DFT results

Q: What does DFT-r2SCAN give for Ba₂PtAu₃In₄ (space group P4̄m2, No. 115)?
A: The free-carrier plasma energy without interband screening is 4.44 eV, the smallest principal value of unscreened ħω_p is 3.53 eV, the lowest plasmon energy ħω_pl is 9.96 eV, the localised surface plasmon Q factor (−ε1/ε2) for 633 nm light is 0.86, the total solar absorptance of an opaque surface is 34 % and the visible light transmittance of a 10 nm film is 34 %.

Q: What does DFT-r2SCAN give for Ti₂TaW (space group Imma, No. 74)?
A: The free-carrier plasma energy without interband screening is 5.02 eV, the smallest principal value of unscreened ħω_p is 3.57 eV, the lowest plasmon energy ħω_pl is 14.27 eV, the localised surface plasmon Q factor (−ε1/ε2) for 633 nm light is 0.11, the total solar absorptance of an opaque surface is 39 % and the visible light transmittance of a 10 nm film is 26 %.